First-principles data

V3Al (space group P4/mmm, No. 123), -0.8% biaxial strain in the (100) plane by MACE-MPA-0 (machine-learned potential) → average volume per atom 13.7 Å3/atom
Sc3Co (space group P63/mmc, No. 194) by PET-OMat-S (machine-learned potential) → average volume per atom 19.4 Å3/atom
SrCa2NSb (space group P4/mmm, No. 123) by r²SCAN → average volume per atom 24.5 Å3/atom
Ce3Tl3Se2STe3 (space group Cm, No. 8) by HSE06 → average volume per atom 34.3 Å3/atom
TiNiCuAl (space group F-43m, No. 216) by PBEsol → average volume per atom 12.8 Å3/atom
Si7Sn (space group I-42m, No. 121) by PET-OMAD-S (machine-learned potential) → average volume per atom 21.5 Å3/atom
Cd2Ge2PSbAs2 (space group C2, No. 5) by SevenNet-l3i5 (machine-learned potential) → average volume per atom 27.0 Å3/atom
WIr2Ni (space group P4/mmm, No. 123) by PBEsol → average volume per atom 13.6 Å3/atom
RhNi2Sn (space group P4/mmm, No. 123) by HSE06 → average volume per atom 13.7 Å3/atom
WNi3In2 (space group P4/mmm, No. 123) by PBEsol → average volume per atom 14.2 Å3/atom
SrPdPt2O6 (space group Cmmm, No. 65), +1.5% biaxial strain in the (100) plane by PBEsol → average volume per atom 12.4 Å3/atom
LaAlSi (space group I41md) by r2SCAN+SOC → average volume per atom 23.0 Å3/atom
Zr3SeTe5 (space group P3m1, No. 156), -0.8% biaxial strain in the (0001) plane by r2SCAN+D3(BJ) → average volume per atom 29.6 Å3/atom
Si7C (space group Amm2, No. 38) by GFN1-xTB (tight binding) → average volume per atom 19.1 Å3/atom
Ba4InGa5Si2 (space group Imm2, No. 44) by GAM → average volume per atom 30.7 Å3/atom
Ca2NiRh (space group Immm, No. 71) by r²SCAN → average volume per atom 19.5 Å3/atom